Computed values

With r2SCAN0, we obtain for Ba₄SnGe₃O₁₂ (#1) (-1% (001) biaxial strain) a calculated smallest direct gap of 5.776 eV.
Calculations on CoPTe (#198) with WC yield a volume of 16 Å³ per atom.